First-principles data

clean β-Si3N4 (0001) surface after reconstruction, recoil ejection of Si from the surface, kick 50° from the outward normal at a random open azimuth to the Si atom, which has 3 Si-N bonds to the surface and lies 0.66 Å below the highest atom, 1.50 nm² cell at 0 K, one trajectory after a recoil of 22.33 eV, the departing fragment being the kicked atoms with any ligands that hung on them, less any that have broken away / r2SCAN molecular dynamics / force pulling the departing fragment back (at 60.52 fs): -5.91 eV/Å / force pulling the departing fragment back (at 71.24 fs): 6.03 eV/Å / force pulling the departing fragment back (at 99.06 fs): -1.56 eV/Å
rearranged form of fluorinated monoclinic HfO2(-111), with F, then modified (O replaced by 2 F: 1.5 per nm²), recoil ejection of HfF5 from the surface, kick along the outward normal to the group HfF5 as a whole with ligands that it shared with its neighbours, which has 2 Hf-O, 1 Hf-F and 5 F-Hf bonds to the surface and whose Hf lies 3.77 Å below the highest atom, 1.31 nm² cell at 0 K, one trajectory after a recoil of 13.84 eV, the departing fragment being the kicked atoms with any ligands that hung on them, less any that have broken away / r2SCAN molecular dynamics (remark: may be off, as the trajectory didn't conserve energy well) / force pulling the departing fragment back (at 166.11 fs): 0.35 eV/Å / force pulling the departing fragment back (at 195.79 fs): 0.94 eV/Å / force pulling the departing fragment back (at 231.21 fs): 2.15 eV/Å / force pulling the departing fragment back (at 278.42 fs): 0.25 eV/Å / force pulling the departing fragment back (at 327.51 fs): -1.80 eV/Å